Calculations on rock-salt CaS (-1% uniaxial strain parallel to [001]) with B3LYP yield a computed band gap of 3.92 eV. Experiment gives unstrained CaS (NaCl structure, Fm-3m) a band gap of 4.43 eV (2 K, indirect, X-Gamma). Calculations on HfZrSn2O8 (Pmmm) with HSEsol yield a computed band gap of 3.27 eV. With PBE0@PBE, we obtain for NaSbF6 (Fm-3m) (+1.6% uniaxial strain parallel to [110]) a computed band gap of 8.21 eV. Calculations on orthorhombic GeS (Pnma) with HSEsol yield a computed band gap of 1.90 eV. Experiment gives it a band gap of 1.7 eV (approximate value). With PBE0@PBE, we obtain for a sheet of PtTe2 (+2.25% uniaxial strain along a shortest lattice vector, other dimensions held) a computed band gap of 1.56 eV. With PBE, we obtain for TaSnS4 (P2/m) (using the TaPtS4 cell parameters) a computed band gap of 0.00 eV. Calculations on Li6ZnCl8 (Fm-3m) with LDA yield a computed band gap of 4.29 eV. With PBE0, we obtain for half-Heusler TiCoSb (F-43m) (+2.4% uniaxial strain along [110], other dimensions held) a computed band gap of 2.06 eV.